Calculated properties

Formula	System	Functional	Remark	A_iso(¹¹⁵In) [MHz]	¹¹⁵In A-tensor principal value (smallest by absolute value) [MHz]	Middle eigenvalue of the In-115 hyperfine matrix (ordered by magnitude) [MHz]	Largest-magnitude principal value of the ¹¹⁵In hyperfine tensor [MHz]
a-InGaZnO4 at a low density of 5.24 g/cm³	In atom (neighbours O at 2.11, 2.15, 2.33 and 2.34 Å; nearest metal Ga at 2.95 Å; 1.94 Å from the defect) with the most spin in its sphere at an O vacancy (charge +1; the missing O was bonded to 1 In, 1 Ga and 2 Zn; nearest metals In at 1.9 Å, Zn at 2.3 Å, Zn at 2.4 Å, Ga at 2.7 Å and Zn at 3.6 Å)	DFT (r2SCAN)	not checked against measurements; a learned potential made the glass; this method's Ga and In couplings were 30 to 70% too small in two measured radicals; the isotropic part lacks core polarization; this form is never the stable one in HSE06	5544	5461	5468	5702